First-principles data

oxygen vacancy near the interface between amorphous Al2O3 and ZnO(11-20), distance from interface 2 into ZnO = 5.6 Å, 4 bonds to Zn; TASK (remark: one site in one model; a metastable level in HSE06; the same calculation in HSE06 missed its lab check); ε(+2/+1) − E_VBM, ZnO: 0.95 eV; ε(+1/0) − E_VBM, ZnO: 0.18 eV
Ga2O3 in the amorphous state, O atom (bonded to 3 Ga at 1.89 to 1.92 Å) (the higher in coupling of 2 such), quenched, defect-free, sample ID 8; HSE06 on r²SCAN geometries (remark: such values missed their lab check; a learned potential made the glass); nuclear quadrupole coupling constant C_Q of ¹⁷O: 6.29 MHz
periclase (magnesium monoxide), Co atom occupying a Mg lattice site, spin-polarized, total moment 1 μB at charge state +2 and 0 μB at charge state +1; DFT-HSE06 (remark: the spin is unsure; such energies were too low in their lab check); classical (Franck-Condon) emission energy for radiative electron capture at charge +2: 5.14 eV; vertical optical ionization energy, hole to the valence band, initial charge state +2: 1.40 eV
bare TiN(100) following sulfur adsorption, 11.2 × 10¹⁴ cm⁻² S added, removal of one surface atom as Ti(g), surface unit cell of 0.71 nm²; RPBE//r²SCAN+rVV10 (remark: not checked against measurements; a rebuilt layer, which a real surface needn't reach; an upper bound); removal energy at the easiest site found, with any ligands taken from the surface: 9.40 eV
Er:HfO2 in the antipolar Pbca phase, 6.25 cation% Er, with compensating V_O on 1.56% of O sites, in-plane cell vectors of the polar phase's (111) plane scaled by 0% biaxial strain, own orientation of lowest energy, one special quasi-random Hf30Er2O63 cell; DFT-PBEsol (remark: not checked against measurements); min(apc, bpc, cpc): 5.035 Å; pseudocubic lattice parameter bpc, with apc ≤ bpc ≤ cpc: 5.067 Å; longest cell edge in the pseudocubic setting: 5.223 Å
Al2O3 film on the Al0.25Ga0.75N(0001) substrate, Al atom (bonded to 4 N at 1.89 to 1.92 Å; 3.7 Å from the defect's centre; 4.1 Å into the Al0.25Ga0.75N from the interface at the N face (000-1) of Al0.25Ga0.75N) at interstitial H (charge +1; 5.4 Å into the Al0.25Ga0.75N from the interface at the N face (000-1) of Al0.25Ga0.75N) in a stack; r²SCAN ΔSCF on HSE06 geometries (remark: atoms' shifts narrowly missed their lab check; one small model of the interface; the glass has partly ordered; the frozen core made Al's shifts 12% off in test molecules); Al 2p BE shift (reference: mean line position inside defect-free Al0.25Ga0.75N): 0.44 eV
wurtzite gallium mononitride, Mn–Li complex (Mn_Ga–Li_i), charge 0, spin 5/2, about Cs symmetry, nucleus: Li with 3 N at 1.94 to 1.99 Å, 1 Mn at 2.31 Å and 5 Ga at 2.33 to 2.45 Å, part of the defect, 2.31 Å from the atom with the most spin; PBEsol on HSE06 geometries; ⁷Li isotropic hyperfine coupling constant: 2.81 MHz; dipolar HFCC A_dip of ⁷Li (A∥ = A_iso + 2A_dip): 2.29 MHz; CQ(⁷Li): -0.13 MHz; net spin within the atom's Voronoi cell: 0.045 electrons
W impurity at the coincidence-matched Ir(111)/Ta(110) (bcc) heterointerface, 0.77 nm² of interface per solute atom, supercell with 6:5 surface cells, rotation angle 19.5°, in-plane strains in Ta of 0.8% and -1.3%; DFT-r2SCAN (remark: not checked against measurements; an idealized interface, with no sites tried inside the Ta); minimum segregation energy over all sites, relative to a substitutional site in bulk Ir (negative if bound): 0.16 eV
Ru_i in amorphous MgAl2O4, charge: 0, configurational average over supercells; r²SCAN+rVV10 on r²SCAN geometries (remark: not checked against measurements; a learned potential made the glass; an electronic state is unsure); effective migration barrier over 10 Å, measured from the lowest site: 3.07 eV
carborundum (P63mc), Si_C at the Si core of the basal 90° Shockley partial, 4H polytype, Burgers vector 1/3⟨1-100⟩, line along ⟨11-20⟩, glide plane (0001), core structure: glide set, with the single-period reconstruction, one defect per 12.3 Å of line; HSE06 on r²SCAN geometries (remark: the same calculation in r2SCAN missed its lab check in Si); Eb to the dislocation (q = 0, Eb > 0 attractive): 2.38 eV; Eb to the dislocation (q = +1, Eb > 0 attractive): 3.11 eV
Co_5 cluster on β-Si3N4(10-10) with 4.5 NH2 and 4.5 NH groups per nm², lowest-energy isomer identified, without surface reaction; r²SCAN+rVV10 (remark: this method missed its lab check; may include a change of the surface itself; an atom lies within the surface; rests on an intact structure that is metastable against reacting with the surface; the program warned about an electronic state); reaction energy for cluster(N) → cluster(N−1) + isolated adatom, all adsorbed: 2.11 eV
amorphous In-Zn-O with In:Zn = 2:1, O atom (bonded to 2 In and 1 Zn; 2.75 Å from the defect) at interstitial H (charge -1; as H on metal; nearest metals Zn at 1.7 Å, In at 2.1 Å, In at 2.2 Å, In at 3.0 Å and In at 3.0 Å); DFT-r2SCAN (remark: such values missed their lab check; a learned potential made the glass; usually not the lowest form at this charge); nuclear quadrupole coupling constant C_Q of ¹⁷O: 4.69 MHz; EFG tensor asymmetry: 0.73
vicinal Rh(211) surface covered by a layer of atomic F, 5.6 F atoms per nm²; BEEF-vdW on rescaled rev-vdW-DF2 geometries (remark: the same calculation in rev-vdW-DF2 missed its lab check on pure metals); mean adsorption energy per F atom, F taken from gaseous HF minus ½ H2, negative if exothermic: -0.15 eV
bixbyite scandium sesquioxide, F atom occupying an O lattice site, spin-polarized, total moment 1 μB at charge state 0 and 0 μB at charge state -1; HISS (remark: such values missed their lab check); emission FWHM at 0 K for hole capture in charge state -1: 0.58 eV
CH3CH(CH3)CH3 adsorbed on Al/Cu-terminated η2-CuAl(001) (axes b < c < a); detailed balance with unit sticking on optB88-vdW//rev-vdW-DF2 (remark: the same calculation in rev-vdW-DF2 missed its lab check on binding energies); lg(k_des/s⁻¹) at T = 200 °C: 10.5; lg(k_des/s⁻¹) at T = 300 °C: 11.2; lg(k_des/s⁻¹) at T = 400 °C: 11.7
the product complex of the gas-phase protolysis Si(OCH3)3(OH) + H2O → Si(OCH3)2(OH)2 + CH3OH, singlet; ωB97X-D3(BJ); ΔS(298 K, 1 bar) relative to separated reactants: -141.0 J/(mol K); sum of Hirshfeld charges on the atoms of the first reactant: 0.04 e